Calculated properties

When a C atom (bonded to 3 H and N; C-N 1.45 Å; one of 3 alike) of intact adsorbed Hf(NEtMe)4 on dehydrated amorphous SiO$_{2}$ surface exposing strained silicon atoms and bearing 1.4 free OH groups per square nanometer (adsorbate coverage of 0.69 per nm²) is calculated with r²SCAN ΔSCF on r²SCAN+rVV10 geometries (remark: its lab check passed, but had no case like this; one small patch, and a learned potential made the glass; the surface is metastable, as it has a lower form; at best metastable, as a reacted form is lower), the C 1s XPS peak position on a binding-energy scale zeroed at the adsorbate-free surface's vacuum level and calibrated with one measured line is 291.09 eV.

When a C atom (in C2H6N; bonded to 3 H and N; one of 2 alike) of reacted Ta(NMe2)5 (split into C8H24N4Ta (on Al and O) and C2H6N (on Al)) on clean α-Al$_{2}$O$_{3}$(0001) (adsorbate coverage of 0.73 per nm²) is calculated with HSE06 ΔSCF on r²SCAN+rVV10 geometries (remark: its lab check passed, but had no case like this; other products may be lower), the C 1s XPS peak position on a binding-energy scale zeroed at the adsorbate-free surface's vacuum level and calibrated with one measured line is 289.98 eV.